Simulation summary

crystal & symmetry & functional & theoretical smallest direct gap [eV] \\
\hline
BeHgZnS3 & Imm2 & DFT (LDA) & 1.096 \\
monoclinic K$_{2}$SnI$_{6}$ & P2$_{1}$/c & DFT (r2SCAN) & 1.188 \\